Simulation summary

Al0.125Ga0.875N/Al0.9375Ga0.0625N on AlN(0001) / HSE06+SOC / conduction band discontinuity ΔE$_c$ (positive if higher in Al$_{0.9375}$Ga$_{0.0625}$N): 1.15 eV / calculated energy gap of Al$_{0.125}$Ga$_{0.875}$N: 3.58 eV / calculated energy gap of Al$_{0.9375}$Ga$_{0.0625}$N: 5.47 eV
tetragonal SrMoO$_4$ (001)/orthorhombic ZnGeN$_2$ (010) stack / r2SCAN+rVV10 / work of separation per unit area: 1.61 J/m^2 / shortest distance across the interface: 1.81 Å / interface dipole: -0.424 eV
tetragonal Y$_2$BiO$_2$ (103)/fcc Cu (111) stack, fit 3 / r2SCAN+rVV10 / work of separation per unit area: 1.51 J/m^2 / shortest distance across the interface: 2.06 Å / V$_{CPD}$: -1.45 eV
Al$_2$O$_3$ covered by Mn$_3$Co / DFT-r2SCAN (remark: a learned potential made the glass) / work function of the metal surface exposed by separating the interface: 4.36 eV / unrelaxed W$_{ad}$: 2.07 J/m^2
Pbam Ca2SnO4(111) on I-42d AgGaS2(101) / r2SCAN+rVV10 with HSE06 band edges / valence band discontinuity ΔE$_v$ (positive if higher in Ca$_2$SnO$_4$): -1.63 eV / conduction band discontinuity ΔE$_c$ (positive if higher in Ca$_2$SnO$_4$): 0.574 eV
hexagonal C (0001)/cubic RbCaF$_3$ (100) stack / r2SCAN+rVV10 / shortest distance across the interface: 3.10 Å / interface dipole: -0.0948 eV
monoclinic Bi$_2$Se$_3$O$_{10}$ (100)/orthorhombic SrNb$_6$O$_{16}$ (010) stack / r2SCAN+rVV10 / work of separation per unit area: 0.636 J/m^2 / shortest distance across the interface: 2.11 Å / interface dipole: -0.292 eV
tetragonal AgIn$_5$Se$_8$ (001) on top of rock-salt MgO (100) / r2SCAN+rVV10 with HSE06 band edges / valence band discontinuity ΔE$_v$ (positive if higher in AgIn$_5$Se$_8$): 0.784 eV / conduction band discontinuity ΔE$_c$ (positive if higher in AgIn$_5$Se$_8$): -4.73 eV
Fm-3m SrO(100) on I41/a SrMoO4(001) / r2SCAN+rVV10 / work of separation per unit area: 0.771 J/m^2 / shortest distance across the interface: 2.49 Å / interface dipole: -1.32 eV
hexagonal Na$_3$P (10-11)/cubic RuSi (100) stack / r2SCAN+rVV10 / work of separation per unit area: 1.38 J/m^2 / shortest distance across the interface: 2.36 Å / interface dipole: -3.15 eV
cubic InP (110)/tetragonal HfO$_2$ (001) stack, fit 2 / r2SCAN+rVV10 / work of separation per unit area: 0.608 J/m^2 / shortest distance across the interface: 2.18 Å / interface dipole: -0.396 eV
R-3m BaGeF6(11-20) on Fddd RuAl2(001) / r2SCAN+rVV10 / work of separation per unit area: 0.399 J/m^2 / shortest distance across the interface: 2.42 Å / interface dipole: -0.452 eV